| Compound | Symmetry | Functional | Formation energy [eV per atom] | measured |
|---|---|---|---|---|
| L12 TiNi3 | Pm-3m | r2SCAN meta-GGA | -0.45 | TiNi3 (P63/mmc): formation enthalpy = -140.3 kJ/mol |